DFT results

crystal	space group	system	theory	remark	radial force constant k_r between Au and each of its 6 nearest Si neighbours [eV/Å²]
diamond cubic Si	Fd-3m	interstitial Au, charge +1	r2SCAN meta-GGA	rough, as an atom is too loosely held to be harmonic	5.9